Calculated properties

Q: What does harmonic transition-state theory on RPBE//rev-vdW-DF2 give for the reaction Ni(iPr-amd)2* → Ni(iPr-amd)* + iPr-amd* on Al-terminated NiAl(100) (iPr-amd: N,N'-diisopropylacetamidinate) (remark: the path may rise further; only an estimate, as no saddle converged)?
A: The log₁₀(k_−1/s⁻¹), reverse step, per site with θ = 1 for each reacting adsorbate, T = 300 °C is -29.9 and the log10 of the probability of reaction per surface impingement from the gas at 300 °C is -17.4.

Q: What does r2SCAN meta-GGA give for indium interstitial migration in iridium oxide (IrO2) (P42/mnm) (remark: a structure wasn't relaxed in its final electronic state)?
A: The Bader charge on In in the most stable configuration is 1.85 e, the In magnetic moment in the lowest-energy configuration is 0 Bohr magnetons, the ΔV_rel (ground state) is 16.7 Å3, the nearest indium-oxygen separation in the lowest-energy state is 2.05 Å and the nearest indium-iridium separation in the lowest-energy state is 2.49 Å.

Q: What does CCSD(T)//ωB97X-D3(BJ) give for the gas-phase dissociative ionization e⁻ + TeCl(OtBu) → Te(OtBu) + Cl⁺ + 2 e⁻ (remark: not checked against measurements)?
A: The thermodynamic threshold energy at 0 K is 15.63 eV.

Task: estimate the HSE06-D3(BJ)//r2SCAN+rVV10 result for the ligand transfer F* + SiHCl(CH3)2 → H* + SiFCl(CH3)2, which hands H to a top Hf atom (originally bonded to 5 F and 3 O) on fluorinated (-111)-oriented slab of monoclinic HfO2 with 18.3 × 10¹⁴ fluorine atoms per cm² (periodic surface cell, 1.31 nm² in area) (remark: r2SCAN+rVV10 missed its lab check on barriers; the product has a lower form; the starting site has a lower form; the surface is metastable, as it has a lower form).
Answer: overall activation barrier including product desorption (maximum energy increase from any state to a subsequent one) 1.48 eV

Task: estimate the PBEsol on r2SCAN+rVV10 geometries result for a free-standing (110) film of 6 cation layers cut from rutile (P42/mnm) TiO2 (2×1 cell, bare, doped with 1 Y for Ti and 1 interstitial H per 38 Å² cell, dopants in the outermost cation layer) (remark: the same calculation in r2SCAN+rVV10 missed its lab check).
Answer: ΔE_seg of Y from the middle of the slab (favorable if < 0) -0.523 eV per Y

Q: What does r2SCAN + T-matrix and Boltzmann transport give for Zn on Si's site in 4H-SiC (P63mc) (4H polytype, hexagonal (h) Si site, charge -1, 1 unpaired electron, no free-carrier scattering, averaged over directions) (remark: this method missed its lab check on dopants that give free carriers; the defect's scattering is probably a little low; leaves out scattering by the defect's spin or reorientation; rough, as its electronic state depends on the k-points)?
A: The critical defect density n_c for a 10% loss of lattice thermal conductivity (LTC) at 300 K is 2.5e+18 cm^-3 and the critical defect density n_c for a 50% loss of lattice thermal conductivity (LTC) at 300 K is 5.9e+19 cm^-3.

Task: estimate the transition-state theory on HSE06-D3(BJ) on r2SCAN+rVV10 geometries result for one O guest atom on free-standing monolayer 1H-WSe2 with a top-and-bottom pair of V_Se (closest possible) (remark: not checked against measurements; bonds of the sheet break open; only between two bound sites, not for getting free; assumes that the spin changes freely; leaving the opening costs more; rough, by a factor of ten or more; no tunnelling).
Answer: common logarithm of the rate per second of passage over the barrier through the sheet, from where it lands, at 25 °C -11.7 and common logarithm of the rate per second of passage over the barrier through the sheet, from where it lands, at 400 °C 2.2

Task: estimate the binary-encounter-Bethe (BEB) theory on G0W0 levels//ωB97X-D3(BJ) result for gaseous Hf(EtCp)(NMe2)3 (name: tris(dimethylamido)(ethylcyclopentadienyl)hafnium) (remark: not checked against measurements).
Answer: total ionisation cross section σ_ion for 8 eV electrons 0.178 Å², total ionisation cross section σ_ion for 10 eV electrons 1.86 Å², total ionisation cross section σ_ion for 12 eV electrons 4.07 Å², total ionisation cross section σ_ion for 15 eV electrons 9.27 Å², total ionisation cross section σ_ion for 20 eV electrons 20.3 Å² and total ionisation cross section σ_ion for 30 eV electrons 35.9 Å²

Q: What does HSE06 on r2SCAN geometries give for a Ga atom (bonded to 5 O; to 6 O without the defect; 3.35 Å from the defect) at an O vacancy (charge 0; the missing O was bonded to 3 Ga; nearest metals Ga at 1.5 Å, Ga at 1.5 Å, Ga at 2.0 Å, Ga at 3.2 Å and Zn at 3.3 Å) in amorphous GaZnO_x (Ga/Zn = 5/1) (remark: such values missed their lab check; a learned potential made the glass)?
A: The ⁷¹Ga quadrupole coupling C_Q (eQV_zz/h) is 25.0 MHz.

Q: What does binary-encounter-Bethe (BEB) theory on G0W0 levels//ωB97X-D3(BJ) give for gaseous GeCl4 (name: germanium tetrachloride) (remark: not checked against measurements)?
A: The total ionisation cross section σ_ion for 15 eV electrons is 1.63 Å², the total ionisation cross section σ_ion for 20 eV electrons is 5.67 Å², the total ionisation cross section σ_ion for 30 eV electrons is 11.0 Å², the total ionisation cross section σ_ion for 50 eV electrons is 15.2 Å², the total ionisation cross section σ_ion for 70 eV electrons is 15.9 Å² and the total ionisation cross section σ_ion for 100 eV electrons is 15.2 Å².

Task: estimate the B2GP-PLYP-D3(BJ)//ωB97X-D3(BJ) result for the gas-phase dissociative ionization e⁻ + Hf(NMe2)3(O2CH) → Hf(NMe2)3⁺ + O2CH + 2 e⁻ (remark: not checked against measurements).
Answer: thermodynamic threshold energy at 0 K 11.33 eV

Task: estimate the r2SCAN ΔSCF on r2SCAN+rVV10 geometries result for a Co atom (in C12H9Co2O6; bonded to 4 C; one of 2 alike) of reacted dicobalt hexacarbonyl tert-butylacetylene (split into C12H9Co2O6 (on Pt) and H (on Pt)) on bare Pt(111) surface (coverage = 0.94/nm2) (remark: its lab check passed, but had no case like this; its calibration, in a metal, may not carry over; other products may be lower; less sure for a transition metal in a compound).
Answer: Co 2p3/2 binding energy (referenced to the Fermi level, calibrated to one measured line) 779.10 eV

Task: estimate the rev-vdW-DF2 result for the reaction Si3H8* → SiH3SiH2* + SiH3* on Ru/Si-terminated CsCl-type RuSi(110) precovered with 6.2 CO per nm² (slab area 0.97 × 10⁻¹⁴ cm² per cell) (remark: not checked against measurements; it may split as it lands).
Answer: surface reaction energy ΔE, each adsorbate in its own cell -1.13 eV

Q: What does r2SCAN on HSE06 geometries give for the lithium-zirconium pair (Li_Ga–Zr_Ga) in β-Ga2O3 (C2/m) (charge 0, spin 1/2, on the Ga site with 4 O at a mean 1.84 Å and the Ga site with 6 O at a mean 2.00 Å, about C1 symmetry, nucleus: Ga with 6 O at 1.92 to 2.07 Å, 2.0 Å from the atom with the most spin) (remark: the sign means little, as η is near 1)?
A: The ⁶⁹Ga quadrupole coupling constant is 9.01 MHz.

Task: estimate the r2SCAN on HSE06 geometries result for a palladium substitutional on titanium in tetragonal SrTiO3 (charge -2, spin 1, about Ci symmetry, nucleus: O with 1 Ti at 1.80 Å, 1 Pd at 2.12 Å and 4 Sr at 2.64 to 2.89 Å, 2.12 Å from the atom with the most spin, mean of 6 alike) (remark: some of the distortion may be the host's own; in a test radical the isotropic part was over 25% off the all-electron value).
Answer: a_iso(¹⁷O) -44.0 MHz and electron–nuclear dipolar coupling constant T for ¹⁷O (A∥ = A_iso + 2T) -6.91 MHz

Q: What does r2SCAN+rVV10 give for In adatom on freestanding pristine 1H-MoS2 monolayer, biaxially stretched by 2% (remark: this method missed its lab check)?
A: The binding energy at the most stable site, relative to the free atom (positive = bound) is 1.72 eV, the energy at the top of the pass-through barrier, relative to the atom far from the sheet is 3.86 eV, the energy change on moving one In atom from the bulk to its most stable site is 0.92 eV and the ΔE_TS for passing through the sheet (ref. bulk In) is 6.51 eV.

Q: What does DFT (PBEsol) give for C on S's site in 2H-WS2 (P63/mmc) (2H polytype, at the measured lattice, charge -1, C3v symmetry, local vibrational mode: the highest of 2, 2-fold degenerate)?
A: The harmonic frequency ω is 630 cm^-1.

Q: What does rev-vdW-DF2//r2SCAN+rVV10 give for the etch step (*O)SiF3 + HF(g) + NH3(g) → *OH + NH3(g) + SiF4(g) (HF breaking the last Si-O back bond, with NH3 as the proton's relay; once the site has reacted with 1 HF) on α-quartz SiO2(0001) with 9.7 F per nm² (1.44 nm² cell) (remark: not checked against measurements)?
A: The co-adsorption energy of the two reactant molecules (negative if bound) is -0.84 eV, the E(separated products) − E(separated reactants) is -0.19 eV, the reaction energy from separated reactants to adsorbed products is -1.30 eV and the energy cost of releasing both volatile products from the surface into the gas phase is 1.11 eV.

Q: What does DFT-LDA give for a perovskite SrHfO3 supercell of 8 formula units with 1 Hf replaced by In and another 1 by Ta (minimum-energy arrangement found, unstressed, SG P-1, axes of the pseudocubic cell labeled a ≤ b ≤ c, single domain, T = 0 K, fixed strain) (remark: not checked against measurements)?
A: The a-axis large-signal dielectric constant κ for a ±1 MV/cm field swing is 31.1, the P_a(1 MV/cm) − P_a(0) is 2.66 μC/cm2 and the a-axis stored energy density U at 1 MV/cm is 1.32 J/cm³.

Task: estimate the ωB97M-V/SMD//B3LYP-D4 result for H3PO4 attack on a MoO2(OH)-OMoO2OH cluster representing MoO3 with Mo–O bond rupture in aqueous medium (2 additional explicit H₂O, etchant at 1 mol L⁻¹, path starting with binding of the new group at the metal center) (remark: this method missed its lab check; the change with temperature is unreliable; a lower path may exist; the metal has fewer neighbors than in many solids, so may react far more easily than its film; the metal may hold too few waters; ωB97M-V's barriers on metals are below measured ones; forms with a further bridge, which can be much lower, were left out).
Answer: maximum Gibbs energy rise from the reactants or any minimum to a later transition state at 80 °C 35.1 kJ mol⁻¹, common logarithm of the transition-state theory (TST) rate per bond per second in 1 molar etchant at 80 °C 7.7, maximum Gibbs energy rise from the reactants or any minimum to a later transition state at 160 °C 52.3 kJ mol⁻¹ and common logarithm of the transition-state theory (TST) rate per bond per second in 1 molar etchant at 160 °C 6.7

Q: What does rev-vdW-DF2//r2SCAN+rVV10 give for the reaction O(surface) + 1/2 S2(g) → S(surface) + 1/2 O2(g) on initially bare α-Al2O3(1-102), after replacing 12.3 O per nm² by S (periodic surface cell, 1.22 nm² in area) (remark: not checked against measurements; a rebuilt layer, which a real surface needn't reach)?
A: The cumulative average reaction energy up to this coverage, starting from zero is 2.40 eV.

Q: What does transition-state theory on rev-vdW-DF2//r2SCAN+rVV10 give for the etch step (*NH)(*O)Si(OH)2 + H2O(g) → (*O)Si(OH)3 + *NH2 (H2O breaking the Si-N back bond; once the site has reacted with 1 H2O) on amorphous Si2N2O with 1.7 NH2, 3.4 OH and 3.4 NH per nm² (at the Si that starts bonded to O at 1.62, O at 1.63, O at 1.66 and N at 1.71 Å, whose 1.71 Å bond breaks, 1.18 nm² cell) (remark: r2SCAN+rVV10 missed its lab check on barriers; its edge-sharing tetrahedra may be unusually reactive; one patch of a glass that a learned potential made; one site of one small amorphous model; the surface is metastable, as it has a lower form)?
A: The log10(r/s⁻¹) for barrier crossing per vacant site from the gas at 1 Torr and 250 °C is -10.4, the log10(r/s⁻¹) for barrier crossing per vacant site from the gas at 1 Torr and 600 °C is -5.4, the common logarithm of the rate coefficient in s⁻¹ for crossing the barrier from the adsorbed state at 25 °C is -20.5, the common logarithm of the rate coefficient in s⁻¹ for crossing the barrier from the adsorbed state at 250 °C is -6.5 and the common logarithm of the rate coefficient in s⁻¹ for crossing the barrier from the adsorbed state at 600 °C is 1.0.

Task: estimate the r2SCAN+rVV10 result for Y-doped wurtzite AlN with Y on 8.33% of cation sites ((0001) film with ε_xx = ε_yy = +2% in the film plane, one Al44Y4N48 SQS supercell, all dipoles reversed together via the layered hexagonal structure) (remark: not checked against measurements).
Answer: polarization switching barrier 270.4 meV per formula unit and energy of the polarization-reversed state with respect to the starting state, for a fixed dopant arrangement 0.5 meV per formula unit

Q: What does HSE06 on r2SCAN geometries give for one extra W atom in amorphous SiC:H containing 42% H (mean over the most stable site of each cell) (remark: not checked against measurements; the glass is a bond-switching model; charge or spin leaves the guest in some cells; inside a band)?
A: The (+2/+3) charge transition level above the VBM is -0.54 eV.

Q: What does r2SCAN+rVV10//rev-vdW-DF2 give for the reaction Rh(hfac)(CO)2* → Rh(CO)2* + hfac* on Rh(111) precovered with 2.5 I per nm² (1.57 nm² cell, hfac: hexafluoroacetylacetonate) (remark: this method puts whole depositions too far uphill; a ligand is bound by another atom than usual; the slab's lower magnetic state isn't used)?
A: The surface reaction energy ΔE, each adsorbate in its own cell is -0.09 eV.

Task: estimate the r2SCAN+rVV10 result for the band of the symmetric C-H stretch of CH3 bonded to Si (3 modes per cell) at the reacting site after the step O-H* + SiMe3(NMe2) → O-SiMe3* + HNMe2 on hydroxyl-covered monoclinic ZrO2(001) with 7.5 bridged OH groups per nm² (computational cell 1.1 nm² in area) (remark: the product may have lower forms).
Answer: mean bond distance of the stretching bonds 1.095 Å and bond-projected interatomic force constant in Cartesian coordinates 29.9 eV/Å²

Q: What does DD-PBE0 on HSE06 geometries give for the nitrogen-vacancy pair (N_O–V_Mg) in rock-salt MgO (charge 0, spin 1/2, about Cs symmetry, nucleus: O with 5 Mg at 1.99 to 2.06 Å, 2.99 Å from the atom with the most spin) (remark: this charge is never the stable one)?
A: The a_iso(¹⁷O) is -8.52 MHz, the electron–nuclear dipolar coupling constant T for ¹⁷O (A∥ = A_iso + 2T) is -3.58 MHz, the e²qQ/h for ¹⁷O is 1.24 MHz and the atomic spin population (Voronoi partitioning) is 0.020 electrons.

Q: What does r2SCAN on r2SCAN+rVV10 geometries give for an N atom (bonded to C and W) of intact adsorbed W(NtBu)2(NMe2)2 on bare Cu(111) surface (coverage = 0.67/nm2) (remark: a charge-transfer final state, so the main line may lie higher)?
A: The N Bader charge (core-hole state, incl. hole charge) is -1.13 e and the change in adsorbate Bader electron population from the ground state to the core-hole state (overestimates electron transfer) is 0.80.

Q: What does rev-vdW-DF2 give for interstitial H in the subsurface region of the Ni-terminated δ-Ni2Si (100) surface (b < a < c setting, least strongly bound H of an adlayer of 9.6 nm⁻² (5/cell), others kept on the surface, lowest-energy site at 2.15 to 4.3 Å depth)?
A: The vertical offset of H above the highest atoms of the clean substrate is -3.96 Å, the nearest H–Ni separation is 1.65 Å, the nearest H–Si separation is 1.94 Å, the distance from H to its nearest H neighbor in the adlayer is 4.81 Å and the Bader charge on H is -0.19 e.

Task: estimate the r2SCAN meta-GGA result for Mn at a Ni site of the [001] Σ5 (210) symmetric tilt grain boundary in C1 (CaF2-type) NiSi2 (one impurity atom per 1.30 nm²) (remark: not checked against measurements).
Answer: E_seg at the most stable segregation site, relative to a substitutional site in bulk NiSi2 (negative if bound) 0.16 eV

Q: What does PBEsol ΔSCF on r2SCAN+rVV10 geometries give for a C atom (in C4H12NSi; bonded to 3 H and C; one of 2 alike) of the adsorbed product of the step SiH2(NEt2)2 → SiH2(NEt2)* + NEt2* on clean TiN(100) (coverage = 0.86/nm2) (remark: not checked against measurements; the program warned about the relaxation's electronic state; the product may have lower forms; the hole is probably overscreened in this small cell)?
A: The core-level C 1s binding-energy shift (relative to C bonded to 3 H and C in gaseous SiH2(NEt2)2, after adding the adsorbate-free surface's work function) is -1.27 eV.

Task: estimate the HSE06-D3(BJ)//r2SCAN+rVV10 with a ωB97M-V cluster correction result for the etch step (*Ge)GeF3 + Br(g) → *Ge• + GeBrF3(g) (Br• breaking the last Ge-Ge back bond; once the site has reacted with 2 F2) on Ge(110) whose top-layer Ge atoms each carry one F (periodic surface cell, 1.36 nm² in area) (remark: r2SCAN+rVV10 missed its lab check on barriers; other bonds change too; semilocal DFT tends to lower or remove radicals' barriers).
Answer: reverse activation energy from the adsorbed products 2.24 eV and overall activation barrier including product desorption (maximum energy increase from any state to a subsequent one) 0.49 eV